Calculated properties

Within r2SCAN+rVV10, monoclinic (P21/c) HfO2 (stress-free) is found to have a computed band gap of 4.59 eV.